DFT results

- CsGeI3 (R3m): HSE06 HSE06 lattice constant of the cubic phase 5.955 Å, wavenumber of the lowest-lying polar optical mode with the HSE06 hybrid functional -107 cm⁻¹, negative if imaginary, HSE06 depth of the deepest polar energy well 120.7 meV per formula unit, Ps at the well minimum (HSE06) 30.7 μC cm⁻², Born effective charge of the polar mode in HSE06 9.13 e